At the RPBE at r2SCAN's lattice level, Si on C's site next to Si on C's site in 4H-SiC (P63mc) (4H polytype, charge +1, Cs symmetry, local vibrational mode: the highest of 3, in a phonon gap) (remark: its lab check passed, but had no case like this) shows a harmonic frequency of 665 cm-1. According to r2SCAN with HSE06 band edges, Cu on La's site in hexagonal La2O3 (P-3m1) (remark: less sure for a partly filled d or f shell; r2SCAN misplaces the host's 4f levels; a charge may not be stable; a lower state may be missing; an unsure finite-size correction; the host's gap may be too narrow; this method missed its lab check) has a (4-/2-) charge transition level above the VBM of 5.01 eV and a (4-/2-) charge transition level below the CBM of 0.28 eV. At the r²SCAN level, a Ga atom (with a share of the trapped electrons; neighbours O at 1.91, 1.92 and 2.09 Å; nearest metal In at 2.82 Å; 2.26 Å from the defect) at an O vacancy holding one H (charge -1; as H on metal; the missing O was bonded to 1 In, 1 Ga and 1 Zn; nearest metals In at 1.8 Å, Zn at 2.1 Å, Ga at 2.3 Å, In at 3.2 Å and In at 3.3 Å) in a-In–Ga–Zn–O with cation ratio In:Ga:Zn = 2:3:1 (remark: a learned potential made the glass; it may ionize in a larger cell; metals trap two of the electrons, and in HSE06 such forms are almost never as stable as charge +1; includes a lasting rearrangement of the glass) shows an increase in s-electron count within the atomic sphere relative to the same atom without the defect of 0.23. At the ωB97M-V/C-PCM//B3LYP-D4 level, aqueous HF-assisted peracetic acid oxidation of the Si-Si bond of SiH2F-SiH3, a cluster model for silicon (3 further explicit waters, etchant at 1 mol/L, its parts already together, multistep oxidation) (remark: this method missed its lab check; the change with temperature is unreliable) shows a log10 of the pseudo-first-order Eyring rate constant per bond in s⁻¹ at 80 °C and 1 mol/L preassociated etchant of -1.6. At the r2SCAN+rVV10 level, a supported Mg_2 cluster on θ-TaN(0001) terminated by a complete NH layer at the next N positions (unreacted with the surface) (remark: this method missed its lab check; the program warned about an electronic state; the slab's magnetism may be an artefact; an idealized termination) shows a total energy difference, heaped or upright configuration minus flat-lying configuration of 1.25 eV. According to LC-ωPBE-D3(BJ)/SMD//B3LYP-D4, the Ge-N bond-breaking reaction in wet etching of an oxidized germanium nitride surface (modeled as the cluster GeF3-NH2) by aqueous H3PO4 (3 further explicit waters, etchant at 1 mol/L, associative path) (remark: this method missed its lab check; the change with temperature is unreliable) has a log10 k (Eyring, per bond, k in s⁻¹, 80 °C, 1 M etchant) of -1.0 and a log10 k (Eyring, per bond, k in s⁻¹, 160 °C, 1 M etchant) of 1.5. According to r2SCAN+rVV10, interstitial H near the interface of amorphous HfO2 on monolayer WS2 (6.0 Å into the amorphous HfO2 from interface 1, bonded to 1 O at charge +1, bonded to 2 Hf at charge -1) (remark: one site in one model; a metastable level in HSE06; the same calculation in HSE06 missed its lab check) has a thermodynamic charge transition level ε(0/-1) relative to the valence band maximum of monolayer WS2 of 1.00 eV. At the ωB97M-V/SMD//B3LYP-D4 level, the aqueous oxidation of the Ge-Ge bond of GeH-Ge at a corner of a ten-atom cage cut from germanium and capped with H, as on a (111) face (a cluster model of germanium) by HO2⁻ (3 further explicit waters, etchant at 1 mol/L, an alternative to the lowest path found, one-step oxidation) (remark: this method missed its lab check; probably too high, as this functional overestimates saddles with a long O-O bond; ωB97M-V's barriers for Ge and SiGe are far above those from measured etch rates) shows an activation free energy at 25 °C (largest rise from the reactants or any earlier minimum) of 123.7 kJ/mol. At the DD-RSH-CAM level, Na_Si in diamond cubic Si (No. 227) shows a shortest Na–Si bond length, q = +2 of 2.75 angstrom and a Na off-site displacement, q = +2 of 0.42 angstrom. According to r2SCAN-D4/SMD//B3LYP-D4, the aqueous oxidation of the Ge-H bond of Ge(GeH3)3-H (a cluster model of germanium) by ClO⁻ (3 further explicit waters, etchant at 1 mol/L, one-step oxidation) (remark: this method missed its lab check; B3LYP-D4 and ωB97M-V disagree, so the saddle may be misplaced; only the oxidant's O transfer was searched, and its Cl transfer may be much faster; ωB97M-V's barriers for Ge and SiGe are far above those from measured etch rates) has an activation free energy at 25 °C (largest rise from the reactants or any earlier minimum) of 58.5 kJ/mol and a log10 k (Eyring, per bond, k in s⁻¹, 25 °C, 1 M etchant) of 2.5. According to harmonic transition-state theory on RPBE//rev-vdW-DF2, the reaction CH3CH(CH3)OH* → CH3C(CH3)OH* + H* on Ir(111) precovered with 7.8 Cl per nm² (1.03 nm² cell) (remark: the layer rearranges into a higher form than its reference, and a lower one may exist; the barrier may be too high, as the path starts above the reactants' lowest state; the search may have missed a lower arrangement of the layer; the barrier may be too low, as DFT didn't follow the whole path; may be too fast, as any rise to the separated fragments isn't counted; the reactant is unbound in this method, so this means little) has a log10 of the rate constant of the forward reaction in s⁻¹ at 200 °C of 5.7, a log10 of the rate constant of the forward reaction in s⁻¹ at 300 °C of 7.0 and a log10 of the rate constant of the forward reaction in s⁻¹ at 400 °C of 7.9. At the TASK level, an O vacancy decorated with 2 H near the interface of amorphous HfO2 on amorphous SiO2 (model no. 2) (1.0 Å into the amorphous HfO2 from interface 1) (remark: one site in one model; a metastable level in HSE06; the passivant doesn't stay bonded at the defect; the same calculation in HSE06 missed its lab check) shows an ε(+3/+2) − E_VBM, a-HfO2 of 1.03 eV. At the HSE level, N on O's site in amorphous In-Ga oxide (In:Ga = 1:5) (mean over 4 sites with 3 Ga around the defect's anion, Fermi level at the conduction band minimum, against ½N2 and ½O2) (remark: a learned potential made the glass; not checked against measurements, and a related check on crystals missed) shows a defect formation energy E^f[X^q] for q = -1 of 3.68 eV. According to r2SCAN+rVV10, layered hexagonal (held flat) ZnO with Na on 25% of the cation sites and Al on 25% of the cation sites (stress-free, one quasi-random Zn24Na12Al12O48 cell) (remark: not checked against measurements) has a ΔE relative to wurtzite of 42.8 meV per formula unit. According to r²SCAN, vacancy-trapped fluorine in Zr (No. 194) (F next to 5 Zr) (remark: rough, from a coarse k-mesh) has a relaxation volume of -5.0 Å³. At the HSE06 ΔSCF level, an In atom (bonded to 5 O at 2.11 to 2.25 Å; 2.4 Å from the defect's centre; 0.1 Å into the amorphous In3GaZn2O8 from the interface) at an O vacancy (charge +2; 0.7 Å into the amorphous In3GaZn2O8 from the interface) in a stack of a-HfO2/a-In3GaZn2O8 stack (remark: atoms' shifts narrowly missed their lab check; one small model of the interface; not converged with the cell's size) shows an In 3d chemical shift relative to the same atom in the absence of the defect of 0.67 eV.